Calculated properties

Task: estimate the DFT (LDA) result for a neutral barium vacancy (V_Ba) (site 1 of 2) in Ba3InSb2O9 (space group P-3m1) (45-atom host supercell, chemical potentials taken from the elemental phases) (remark: doubtful: it includes the strain energy of another functional's geometry).
Answer: defect formation energy 6.0 eV